1. V3Pb [P6_3/mmc, no. 194]: rSCAN (remark: doubtful: it includes the strain energy of another functional's geometry) ΔHf 0.17 eV per atom
2. MoGeNi [I4mm, no. 107]: LAK (remark: doubtful: it includes the strain energy of another functional's geometry) ΔHf 0.15 eV per atom
3. C15 MgZn2 [Fd-3m, no. 227], started as Fd-3m: revTPSS (remark: doubtful: it includes the strain energy of another functional's geometry) ΔHf -0.13 eV per atom; vs experimental value: MgZn2 (ε): formation enthalpy = -32.7 kJ/mol
4. Ba2SnPbO6 [P4/mmm]: WC ΔHf -2.04 eV per atom
5. InB7P8 [Imm2, no. 44]: vdW-DF-C09 (remark: doubtful: it includes the strain energy of another functional's geometry) ΔHf 0.39 eV per atom
6. ZrTa2C3 [C2/c, no. 15]: PBE ΔHf -0.76 eV per atom
7. copper sulfate (CuSO4) [F-43m, no. 216]: SevenNet-0 (machine-learned potential) ΔHf -0.97 eV per atom; vs experimental value: CuSO4 (chalcocyanite, Pnma): formation enthalpy = -184.36 kcal/mol
8. NbMoN2 [P-3m1, no. 164]: PBEsol ΔHf -0.94 eV per atom